When the peroxide state of self-trapped holes (charge +2) in amorphous In-Ga oxide with cation ratio In:Ga = 1:2 (charge +2, as a peroxide ion, with O bonded to Ga at 1.86 Å, Ga at 1.98 Å, and O bonded to In at 2.21 Å, In at 2.31 Å) is calculated with r2SCAN meta-GGA (remark: a learned potential made the glass), the distance between the two bonded oxygen atoms is 1.473 Å, the highest harmonic vibrational frequency of the defect atoms (host fixed) is 892 cm-1 and the mean Bader atomic charge Q$_B$ of the specified O atoms is -0.70 e. We ran r2SCAN meta-GGA on oxygen interstitial defect in amorphous In-Ga-Zn oxide of metal composition In:Ga:Zn = 5:1:3 (charge 0, as a peroxide ion, with O bonded to Ga at 1.87 Å, In at 2.20 Å, and O bonded to Zn at 1.98 Å, Zn at 2.07 Å) (remark: a learned potential made the glass) and found that its distance between the two bonded oxygen atoms is 1.469 Å, its highest harmonic vibrational frequency of the defect atoms (host fixed) is 917 cm-1 and its mean Bader atomic charge Q$_B$ of the specified O atoms is -0.72 e.